Sr2ScIrO6 (C2/m), neutral O vacancy
functional: r2SCAN meta-GGA
change of the net moment by a vacancy: 0.00 μB

LiNbO3-type zinc metatitanate (R3c), Ti-site Cr (CrTi)
functional: the study of a defect (r²SCAN, against HSE06's band edges)
defect's formation energy in mid-gap, under the growth that favours it: 0.37 eV

tetragonal silver perrhenate (I4_1/a), (112) slab
functional: r2SCAN meta-GGA
remark: on (112), next to Ag and O
barrier to splitting adsorbed H2 in r2SCAN: 1.14 eV
barrier to splitting gaseous H2 in r2SCAN: 0.989 eV
transition-state energy for splitting H2 in r2SCAN: 0.99 eV

triclinic CuIn3Al8Sb12 (P1)
functional: r²SCAN+rVV10
energy of formation: -0.2 eV per atom

orthorhombic IrGe (Pnma), (001) slab
functional: GGA-PBEsol
work function: 4.7 eV

rhombohedral ordered Mg0.75Hg0.25Te (R3m)
functional: r²SCAN+rVV10
bulk modulus: 40 GPa

tetragonal ordered FeGe0.5Si0.5 (P4/mmm)
functional: the RPA on formation and cohesion (on r²SCAN's orbitals)
formation energy by the RPA: -0.07 eV per atom
cohesive energy by the RPA: 4.26 eV per atom

orthorhombic Y3InN (Cmcm)
functional: r2SCAN meta-GGA
remark: the magnetic order is undecided
net moment: 0.0 μB per atom

tetragonal Sc17Ru9Hg9 (P4mm)
functional: MS2
density: 8.72 g/cm³
states at Fermi level: 0.56 per eV per atom

tetragonal Hf2Mn (I4/mcm)
functional: r²SCAN+rVV10
largest atomic moment: 2.92 μB
magnetisation: 0.00 T
size of the spin polarisation at Fermi level: 0.00 %
lead of parallel spins over the best other order: -77.9 meV per magnetic atom

triclinic Sr7Pa4MoF44 (P1)
functional: r2SCAN meta-GGA
remark: the magnetic order is undecided
largest atomic moment: 0.76 μB
magnetisation: 0.03 T
lead of parallel spins over the best other order: -1 meV per magnetic atom

orthorhombic Lu3TaO7 (C222_1)
functional: the study of doping limits (r²SCAN, against HSE06's band edges)
n-type doping limit below the conduction-band bottom: 1.17 eV

tetragonal Zr4TaC5 (I4/mmm)
functional: r2SCAN meta-GGA
shear modulus: 190 GPa
Young's modulus: 455 GPa

monoclinic Ca2Ni6As5 (C2/m)
functional: r2SCAN meta-GGA
calculated band gap: 0.0 eV

tetragonal KAlTe2 (I4/mcm), (211) slab
functional: r2SCAN meta-GGA
surface energy: 0.3 J/m²

rhombohedral lanthanum nickel manganite
functional: HSE06 hybrid DFT
calculated least direct gap: 3.58 eV
density: 7.02 g/cm³
energy above competing phases: -52 meV/atom